Calculated properties

## Y2Ni6B, (111) film, about 9 Å thick (on the ordered crystal's own axes)
HSE12 results
calculated band gap: 0.00 eV

## BaLa2RuO6 [R-3], Lu substituting for La, 1 in 8
N12 results
remark: doubtful: it includes the strain energy of another functional's geometry
substitutional energy: 0.29 eV